{"compound": "Fm-3m Co2FeAl(110) on Pnma Pd3B(001)", "method": "r2SCAN+rVV10", "work of separation per unit area [J m⁻²]": 3.98, "d_min (film–substrate) [Å]": 1.99, "contact potential [eV]": -0.11}